Computed values

Mg4AgGa5 in P4/mmm, (110) facet, 4.2 Å film by r2SCAN+SOC (remark: doubtful) → density of electronic states g(E) within roughly 0.2 eV on either side of the Fermi level 0.347 states/eV per atom
Fe4Pd4Ni5 in I4/m, (100) surface, 4.7 Å film by AM05 → density of electronic states g(E) within roughly 0.2 eV on either side of the Fermi level 0.782 states/eV per atom, maximum local spin moment 3.194 Bohr magnetons
Pt7Ag4 in C2/m, (001) facet, 20.1 Å film by GGA-PBEsol → density of electronic states g(E) within roughly 0.2 eV on either side of the Fermi level 0.853 states/eV per atom
Ti2MnIn in P4/mmm, (110) facet, 4.3 Å film by HISS → density of electronic states g(E) within roughly 0.2 eV on either side of the Fermi level 0.397 states/eV per atom
In2Sn7 in P-31m, (10-11) surface, 8.5 Å film by GGA-PBEsol → density of electronic states g(E) within roughly 0.2 eV on either side of the Fermi level 0.516 states/eV per atom
Ni5SnAs2 in Immm, (001) facet, 11.1 Å film by WC → density of electronic states g(E) within roughly 0.2 eV on either side of the Fermi level 0.681 states/eV per atom
TiNbCN in C2/m, (100) surface, 8.7 Å film by r2SCAN+rVV10 → density of electronic states g(E) within roughly 0.2 eV on either side of the Fermi level 0.399 states/eV per atom
Ni8Sb in I4/mmm, (001) facet, 3.6 Å film by r2SCAN+rVV10 → density of electronic states g(E) within roughly 0.2 eV on either side of the Fermi level 1.150 states/eV per atom, DOS spin polarization near EF -84.92 %, maximum local spin moment 0.763 Bohr magnetons